First-principles data

| formula | case | functional | remark | log10 of the net rate per site in s⁻¹ at 150 °C, for this reaction in the absence of competing ones | log10 of the net rate per site in s⁻¹ at 250 °C, for this reaction in the absence of competing ones | log10 of the net rate per site in s⁻¹ at 350 °C, for this reaction in the absence of competing ones | log10 of the net rate per site in s⁻¹ at 450 °C, for this reaction in the absence of competing ones |
|---|---|---|---|---|---|---|---|
| amorphous SiO2 with 4.1 OH per nm², carrying the product of O-H* + Ru(C6H6)(chd) → O-Ru(C6H6)(chd·H)* | reaction Ru(C6H6)(chd·H)* + H2 → RuH(C6H6)(chd·H)* + H* (with that H on an atom that held the fragment, and then RuC12H16 leaves to the gas), lateral cell area 1.45 nm², under 10 Pa of gas | transition-state theory on HSE06-D3(BJ)//r2SCAN+rVV10 | not checked against measurements; a lower path may exist; an upper limit; one patch of a glass that a learned potential made; the precursor's own reaction is doubtful; the reference surface relaxed to a lower form; the slab has a lower form; with estimated vibrations | -4.8 | -2.7 | -1.6 | -0.9 |